DFT results

Task: estimate the PBE result for Ta2V3Si3 (space group Ibam).
Answer: V/N 14 Å3/atom